First-principles data

formula, system, functional, result
single gas-phase pair of neutral C and Ga atoms, "lowest electronic state found, positive when Ga carries the partial positive charge", scalar-relativistic r²SCAN, net electric dipole at a pair distance of 1.5 Å 0.88 D; net electric dipole at a pair distance of 1.6 Å 1.00 D
"RuO₄ + NH₃ → RuO₃(NH₂)(OH) (addition, gas phase)", -, ωB97X-D3(BJ), Hirshfeld stockholder charge of the first reactant's ruthenium atom 1.07 e; internuclear distance of the reacting H–N bond in the second reactant 1.01 Å; second-reactant Mayer bond order for the H–N bond that undergoes reaction 1.00